Calculated properties

DFT-HSE06 run on Sn on B's site beside O on N's site in free-standing monolayer h-BN (remark: such sites, shapes and spins missed their lab check) finished: Bader charge on Sn (q = -1) = 0.57 e, d_NN(O–B), q = -1 = 1.38 Å, Bader charge on O (q = -1) = -1.65 e
r²SCAN+rVV10 run on H/GaN(000-1), neutral Sn atom on Ga's site, θ_H = 0.75 ML, cell area 1.05 nm² (remark: the polar slab has an unscreened field) finished: Sn Bader charge, second atomic layer = 1.95 e, net atomic charge of Sn from Bader analysis, fourth atomic layer = 2.00 e, Bader charge of the Sn atom in the sixth atomic layer = 1.99 e